DFT results

Calculations on Sc substituting for Al in Pt3Al [P4/mbm] (1 in 8) with PBEsol yield a substitutional energy of -1.16 eV.